r2SCAN predicts that SnPrLi [P6_3mc, hexagonal] has a volume per atom of 26 Å³ per atom. r2SCAN predicts that 2H-lead iodide [P-3m1, trigonal] has a crystal density of 5.64 g/cc, an energy relative to competing phases of -768 meV atom⁻¹ and an atomisation energy per atom of 2.54 eV per atom. When PbI2 (P-3m1) is measured, the density is 6.16 g/cm³ (hexagonal (brucite type)) and the cohesive energy is 1.97 eV per atom. HSE06 predicts that AlSrBO4 [P6_3, hexagonal] has a computed band gap of 6.0 eV. r2SCAN+U predicts that Ti2NiMgO6 [R3, rhombohedral] has a volume per atom of 10 Å³ per atom. r2SCAN gives PdGd [Pm-3m, cubic] a compression modulus of 93 GPa. r2SCAN predicts that MnOF [I4_1/a, tetragonal] has an enthalpy of formation of -2.4 eV per atom. HSE06 predicts that MnFeBe4 [P-3m1] has a computed band gap of 0.0 eV. r2SCAN gives Ba2HgMoO6 [R-3] a crystal density of 7.38 g/cc, an energy relative to competing phases of 80 meV atom⁻¹ and an atomisation energy per atom of 5.01 eV per atom.